formula  case  functional  remark  result
bilayer of BiTeI (Te-Bi-I from the bottom) in AbC BaC stacking  stacking sequence read from the bottom up, capital letters denote anions  rev-vdW-DF2  not checked against measurements  VBM relative to the vacuum level above -6.069 eV; CBM vs. vacuum (top surface) -4.887 eV
4-layer GaS with AbbA CaaC AccA CbbC stacking  stacking sequence read from the bottom up, capital letters denote anions  r2SCAN+rVV10  not checked against measurements  VB maximum position w.r.t. the vacuum above the slab (at 0.03 of the Γ→K segment) -5.979 eV; wavefunction weight on layer 1 from the bottom at the valence band edge E_v 14 %; wavefunction weight on layer 2 from the bottom at the valence band edge E_v 36 %; wavefunction weight on layer 3 from the bottom at the valence band edge E_v 36 %; wavefunction weight on layer 4 from the bottom at the valence band edge E_v 14 %; energy of the conduction band bottom at M with the top-side vacuum level set to zero -3.902 eV
antiparallel bilayer of H-WTe2 on ZrS2 in AbC BaB stacking  stacking notation starts at the bottom, capitals mark anions, common in-plane lattice imposed on the layers  DFT-LDA  not checked against measurements; rough, as the gap is nearly or fully closed  VBM relative to the vacuum level above -5.031 eV; CBM vs. vacuum (top surface) -5.210 eV
AbC/BcA-stacked PtSSe over HfS2 (S, Pt and Se planes from the bottom up)  stacking notation starts at the bottom, capitals mark anions, common in-plane lattice imposed on the layers  DFT-LDA  not checked against measurements  VBM relative to the vacuum level above -5.524 eV; CBM vs. vacuum (top surface) -4.758 eV